Calculated properties

In4S2Se3Te, 2D sheet by r2SCAN+SOC -> computed widest DOS gap near the Fermi level EF 0.581 eV, computed energy separation between the highest filled and lowest empty states 0.581 eV
Co8Au in I4/mmm, (001) surface, 5.3 Å film by DFT (PBEsol) -> DOS within ~0.2 eV of EF 1.344 states/eV per atom, spin polarization around the Fermi energy -77.70 %, maximum spin magnetic moment on a single atom 1.880 Bohr magnetons
Ti3WCu2 in P4/mmm by HLE17 -> DOS within ~0.4 eV of EF 1.203 states/eV per atom
ThTlTe2Br in No. 11 by r2SCAN meta-GGA -> effective mass of electrons 1.07 m_0
Cd2SPo in I-42d, (110) surface, 8.9 Å film by r2SCAN meta-GGA -> surface energy γ 0.3 J/m²
Li2AgAsS4 in No. 121, (100) surface, 8.3-Å-thick slab by sX-LDA -> computed bandgap energy 1.7 eV
CsAuCdSe2 in C2/m, neutral Cs vacancy, 30-atom cell, from the pure elements by r2SCAN meta-GGA -> defect formation energy 3.6 eV
Cs2HgClBr3 in No. 71, (100) surface, 10.9-Å-thick slab by BEEF-vdW -> ionization potential (IP) 5.5 eV